DFT results

According to r²SCAN, the hexagonal PbY₄N₃(0001) surface (P6₃/mmc) has an E_surf of 1.61 J/m^2.

At the r²SCAN+rVV10 level, the monoclinic AgCd₈Sb₁₅(1 3 -1) surface (C2) (remark: perhaps lowered by a distortion) shows an E_surf of 0.49 J/m^2.